DFT results

Task: estimate the transition-state theory on r2SCAN+rVV10 (no better than guessing on published processes) result for the initial uptake of MoOCl4 with no inhibitor on bare WC(0001), ending in W versus amorphous SiO2 with 4.1 OH per nm² (precursor at 10 Pa) (remark: this method missed its lab check on sticking probabilities; first steps on ideal surfaces, not a film's selectivity; one patch of a glass that a learned potential made; the slab has a lower form; this approach missed its lab check on selectivity; uptake on WC(0001) may be too high).
Answer: log₁₀ of the uptake selectivity ratio, WC(0001) over SiO2, at 250 °C 1.2, log₁₀ of the uptake selectivity ratio, WC(0001) over SiO2, at 400 °C 1.8 and log₁₀ of the uptake selectivity ratio, WC(0001) over SiO2, at 550 °C 2.3